Simulation summary

When Si2Se3S [C2] is calculated with GLLB-SC, the electron band mass is 0.58 m_0.

When a neutral O vacancy (site 3 of 4) in YScSi2O7 [C2] (33-atom cell, from the pure elements) is calculated with MACE-MPA-0 (machine-learned potential), the E_form is 6.0 eV.